compound	symmetry	theory	remark	surface energy [J/m2]
Ac3GeN (210) surface	Pm-3m	r2SCAN	perhaps lowered by a distortion	0.6